Calculated properties

With RPBE + dilute-defect thermodynamics with r2SCAN vibrations, we obtain for a silicon interstitial (Si_i) in zirconium disilicide in Cmcm (in an open site, not as a dumbbell, lowest such form found) (remark: not checked against measurements) a log10 of the equilibrium concentration per lattice site at 400 °C (stoichiometric crystal) of -19.3, a log10 of the equilibrium concentration per lattice site at 400 °C (0.2 at.% excess Si) of -16.8 and a log10 of the equilibrium concentration per lattice site at 400 °C (0.2 at.% excess Zr) of -24.5.